## Ba-Pt-Bi compound Ba4PtBi2 [I-42d]
PBE results
theoretical direct band gap: 0.50 eV

## Fe2GeS4 [I-42m]
r2SCAN results
largest altermagnetic splitting between spin-up and spin-down bands: 0.41 eV
avg. altermagnetic splitting ΔE_avg: 0.165 eV
energy of the lowest non-altermagnetic order relative to the lowest altermagnetic order: 2.2 meV per magnetic atom

## beryllium manganese oxide Be2MnO3 [Cmc2_1]
HSE06 results
theoretical direct band gap: 5.29 eV

## Fe-Co-Ga compound Fe2Co5Ga [I4/mmm]
PBE results
volumetric mass density: 8.56 g/cm³
energy above the convex hull of competing phases: 59 meV per atom
crystal binding energy relative to isolated atoms: 4.76 eV atom⁻¹
density of states at the Fermi level: 0.85 per eV per atom

## Zr2Ta2B15 [P-6m2]
r2SCAN results
volumetric mass density: 7.10 g/cm³
energy above the convex hull of competing phases: 141 meV per atom
crystal binding energy relative to isolated atoms: 6.75 eV atom⁻¹
density of states at the Fermi level: 0.16 per eV per atom

## hafnium tantalum vanadium oxide HfTa2VO6 [P1], ISPIN = 1
PBE results
volumetric mass density: 8.42 g/cm³
crystal binding energy relative to isolated atoms: 7.29 eV atom⁻¹

## hafnium titanium tantalum boride HfTiTaB6 [P6mm]
r2SCAN results
volume per atom: 9.2 Å^3/atom

## AgCaPO4 [P3m1]
r2SCAN+rVV10 results
volume per atom: 12.8 Å^3/atom